Calculated properties

| formula | space group | case | method | remark | result |
|---|---|---|---|---|---|
| 3C-gallium phosphide | - | nearest-neighbor Va_Ga–O_P pair, charge -2, C3v symmetry, local vibrational mode: the highest of 2, 2-fold degenerate | r²SCAN | the cell may be too small | harmonic wavenumber shift Δν on substituting ¹⁸O for ¹⁶O at the defect's oxygen site -20.7 cm-1 |
| BPSG with an atomic ratio B:P:Si = 3:2:14 (modeled as Si28B6P4O75) | - | reaction Si-O + CH3OH → Si-OCH3 + H-O of one molecule with one Si-O bond, one site selected for a low-lying product, d(Si–O) = 1.64 Å, ∠Si–O–P = 137°, attacked Si with 4 O neighbors, leaving O with 1 P and 1 Si | r2SCAN on r2SCAN+rVV10 geometries | not checked against measurements; the glass is a bond-switching model | energy of the pre-reaction complex relative to the gas-phase molecule and the bare glass -0.26 eV |
| alpha-quartz silica | No. 154 | Re_Si, charge 0, spin 1/2, about C2 symmetry, nucleus: Si with 4 O at 1.60 to 1.63 Å, 3.13 Å from the atom with the most spin, mean of 2 alike | PBEsol on HSE06 geometries | - | ∫(ρ↑ − ρ↓) dV over the atom's Voronoi cell 0.006 electrons |
| surface reaction SiBr2CH3(a) → SiBrCH3(a) + Br(a) on the Si termination of hexagonal MoSi2(10-11) | - | - | harmonic transition-state theory on r2SCAN+rVV10//rev-vdW-DF2 | the same calculation in rev-vdW-DF2 missed its lab check on barriers; the surface itself rearranges; no saddle, as the path falls straight to the products | common logarithm of the rate constant of the back reaction in s⁻¹ per site, at 300 °C and unit coverages 3.3 |
| the reaction CH2CCH* → CH2CC* + H* on Al/Cu-terminated η2-CuAl(001) (axes b < c < a) | - | - | rev-vdW-DF2 | not checked against measurements | ΔE_rxn (species adsorbed separately) 0.57 eV |
| reaction PtCl2(CO)2* + H* → PtCl(CO)2* + HCl* on Si-terminated PtSi(011) (axes b < a < c) precovered with 2.5 H per nm² | - | 1.58 nm² of surface per periodic cell | rev-vdW-DF2 | the barrier may be too high, as the path starts above the reactants' lowest state | TS Pt···Cl distance (bond cleavage) 2.77 Å; forming Cl-H bond distance at the TS 1.77 Å; ν‡ (magnitude of the imaginary frequency, fixed slab) 67 cm-1; net Bader charge of the adsorbate at the transition state -1.20 e; zero-point vibrational energy correction to the forward reaction barrier -0.07 eV |
| gas-phase insertion pathway from Sn(CH3)4 + SiHCl to Sn(SiHClCH3)(CH3)3 | - | - | transition-state theory with Eckart tunneling on CCSD(T)//ωB97X-D3(BJ) | the same calculation in ωB97M-V missed its lab check on rates; may be far slower at low pressure; its basis overbinds saddles with such heavy atoms, so the barrier is probably too low | log10 k at 100 °C (high-pressure limit, k in cm³ molecule⁻¹ s⁻¹) -17.4; log10 k at 200 °C (high-pressure limit, k in cm³ molecule⁻¹ s⁻¹) -16.7; log10 k at 300 °C (high-pressure limit, k in cm³ molecule⁻¹ s⁻¹) -16.2; log10 k at 400 °C (high-pressure limit, k in cm³ molecule⁻¹ s⁻¹) -15.9 |
| Sn_n cluster (n = 2) adsorbed on a 1T-phase PtSe2 monolayer | - | most stable configuration found, no reaction with the surface | rev-vdW-DF2 | the same calculation in r2SCAN+rVV10 missed its lab check; the program warned about an electronic state | per-atom atomization energy of the supported cluster, to free atoms and the bare surface 2.24 eV |
| diamond cubic Si | Fd-3m | Pt on Si's site next to interstitial Li, charge -1, spin 1, about Cs symmetry, nucleus: Si with 4 Si at 2.35 to 2.37 Å, 3.72 Å from the atom with the most spin, mean of 2 alike | PBEsol on HSE06 geometries | the ground state is unsure; sensitive to the k-mesh | ∫(ρ↑ − ρ↓) dV over the atom's Voronoi cell 0.033 electrons |
| initially bare rutile SnO2(110), after replacing 0.8 O per nm² by S | - | reaction O(surface) + 1/2 S2(g) → S(surface) + 1/2 O2(g), simulation cell with a 1.29 nm² cross-section parallel to the surface | RPBE//r2SCAN+rVV10 | not checked against measurements; sensitive to the slab's thickness | avg. reaction energy, zero to current coverage 1.06 eV |
| rutile MgF2 | P42/mnm | vanadium (V, which isn't a vacancy) on Mg's site | HSE06 | less sure for a partly filled d or f shell; the host's gap may be too narrow; this method missed its lab check | ε(2+/+) − Ev 2.04 eV; Ec − ε(2+/+) 7.43 eV; ε(+/0) − Ev 5.04 eV; Ec − ε(+/0) 4.43 eV |
| baddeleyite-type hafnium oxide | - | nearest-neighbor W_Hf–S_O pair, charge 0, spin 1, on the O site with 3 Hf at a mean 2.08 Å, about C1 symmetry, nucleus: O with 1 W at 2.10 Å and 3 Hf at 2.13 to 2.25 Å, 2.1 Å from the atom with the most spin | DD-PBE0 on HSE06 geometries | - | isotropic hyperfine parameter a for ¹⁷O -1.67 MHz; anisotropic part b of the ¹⁷O hyperfine interaction (A∥ = a_iso + 2b) -2.70 MHz; ¹⁷O CQ -1.46 MHz; ∫(ρ↑ − ρ↓) dV over the atom's Voronoi cell 0.071 electrons |